Crystal, Space group, Case, Functional, Result
SiC, Cm, "(010) slab, 7.2 Å slab", DFT-LDA, D(E) averaged from about 0.2 eV below to about 0.2 eV above E_F 0.228 states/eV per atom
orthorhombic RuZrP, -, "oxygen incorporated on the phosphorus sublattice (O_P), 25% O substitution", revPBE, D(E) averaged from about 0.4 eV below to about 0.4 eV above E_F 0.627 states/eV per atom
HfSiC2, P3m1, -, HSE03, computed widest gap in the density of states around E_F 1.328 eV; computed energy gap between occupied and unoccupied states 1.328 eV
Hf2CN, R-3m, "(11-20) slab, 4.8 Å slab", r²SCAN, workfunction 3.4 eV
rutile-type MoO2, -, "(001) slab, 5.4 Å slab", revPBE, computed energy gap 0.0 eV
NiPbI4, C2/m, "2D sheet, 1-layer", rev-vdW-DF2, highest spin moment of any atom 1.253 μ_B
Mg2Sc, I41/amd, -, DFT-LDA, D(E) averaged from about 0.4 eV below to about 0.4 eV above E_F 0.814 states/eV per atom
Zn2SSe, Cm, "(010) slab, 3.9 Å slab", MACE-MPA-0 (machine-learned potential), surface energy γ 0.2 J m-2